DFT results

Ru2NiAl3 (space group P4/mmm, tetragonal)
functional: PET-OMat-S (machine-learned potential)
heat of formation: -0.67 eV per atom